Computed values

[DFT (r2SCAN)] tetragonal Sr3Sn4Sb (I4/mcm): mean Bader charge (Sr) = 1.38 e, mean Bader charge (Sn) = -0.63 e, mean Bader charge (Sb) = -1.61 e
[r2SCAN+rVV10] PaO2Br (Cmcm): mean Bader charge (Pa) = 2.95 e, mean Bader charge (O) = -1.18 e, mean Bader charge (Br) = -0.59 e
[DFT (r2SCAN)] hexagonal Ca2Au6Zn9 (P6/mmm): mean Bader charge (Ca) = 1.43 e, mean Bader charge (Au) = -0.82 e, mean Bader charge (Zn) = 0.23 e
[DFT (r2SCAN)] monoclinic Sr8PtSi2O14 (C2): mean Bader charge (Sr) = 1.61 e, mean Bader charge (Pt) = 1.44 e, mean Bader charge (Si) = 3.28 e, mean Bader charge (O) = -1.49 e
[DFT (r2SCAN)] monoclinic CaIn2F8 (C2/m): mean Bader charge (Ca) = 1.71 e, mean Bader charge (In) = 2.21 e, mean Bader charge (F) = -0.77 e
[DFT (r2SCAN)] monoclinic Sr6TiIr2O12 (C2/m): mean Bader charge (Sr) = 1.60 e, mean Bader charge (Ti) = 2.29 e, mean Bader charge (Ir) = 1.77 e, mean Bader charge (O) = -1.28 e
[r2SCAN+rVV10] monoclinic LiAgIn2I4 (P2/m): mean Bader charge (Li) = 0.91 e, mean Bader charge (Ag) = 0.40 e, mean Bader charge (In) = 0.62 e, mean Bader charge (I) = -0.64 e
[DFT (r2SCAN)] tetragonal FeIr (I4_1/amd): mean Bader charge (Fe) = 0.68 e, mean Bader charge (Ir) = -0.68 e
[DFT (r2SCAN)] K2NaBrF2 (P4/mmm): mean Bader charge (K) = 0.86 e, mean Bader charge (Na) = 0.89 e, mean Bader charge (Br) = -0.85 e, mean Bader charge (F) = -0.88 e
[DFT (r2SCAN)] YAg2SbSe4 (P2/m): mean Bader charge (Ag) = 0.42 e, mean Bader charge (Y) = 1.96 e, mean Bader charge (Sb) = 1.02 e, mean Bader charge (Se) = -0.95 e
[DFT (r2SCAN)] ZrAgAu2 (Pmmn): mean Bader charge (Zr) = 1.83 e, mean Bader charge (Ag) = -0.11 e, mean Bader charge (Au) = -0.86 e
[r2SCAN+rVV10] Sc2HBr3 (C2/m): mean Bader charge (Sc) = 1.52 e, mean Bader charge (H) = -0.87 e, mean Bader charge (Br) = -0.73 e